FrLiWO₄ [I-4], Ni at the Li position, site fraction 1/4 / r2SCAN / total spin moment ms of the cell: 1 μ_B / highest spin magnetic moment among all atomic sites: 0.965 μ_B